Y4CNS2 (P-3m1), neutral S antisite on the C site, relative to the pure elements, supercell of 32 atoms by DFT-PBEsol -> E_form -2.99 eV
In3Al3Se2Te4 (Cm) by r2SCAN+D3(BJ) -> harmonic average of the effective mass of holes over crystal directions 0.718 m₀
NbRh4Al5 (P4/mmm), (110) surface, 8.3 Å film by DFT-r2SCAN -> E_vac − E_F 4.69 eV
InTaO4 (indium orthotantalate) (Cmmm) by DFT-r2SCAN -> enthalpy of formation -2.58 eV atom⁻¹
(100)-oriented PtAu3In2 surface (C2/m), thickness t = 12.7 Å by DFT-r2SCAN -> DOS within ~0.2 eV of E_F 0.263 states/eV per atom
VPd2Cu (Fmmm), vanadium-site Mn, on 1 of 8 sublattice sites by DFT-PBEsol -> substitutional energy 0.22 eV
(010)-oriented SrHOBr surface (C2/m), thickness t = 10.6 Å by DFT-HSE06 -> surface energy per unit area 0.39 J/m^2
YB6 (yttrium hexaboride) (Pm-3m), B-site Cl, on 1 of 24 sublattice sites by HISS+SOC -> DOS within ~0.4 eV of E_F 0.104 states/eV per atom
(100)-oriented Rb2KTcO4 surface (I-4), thickness t = 15.8 Å by DFT-HSE06 -> calculated direct band gap 1.730 eV
(11-20)-oriented AgAuPdSn surface (P3m1), thickness t = 4.6 Å by DFT-HSE06 -> calculated band gap 0.00 eV
(100)-oriented B5As3Sb2 surface (C2), thickness t = 15.7 Å by TM -> IP 5.29 eV
thortveitite-type indium pyrosilicate, Si-site W, on 1 of 6 sublattice sites by DD-PBE0 (remark: doubtful: the result may have an error that comes from the set-up or the analysis) -> highest spin magnetic moment among all atomic sites 0.911 μB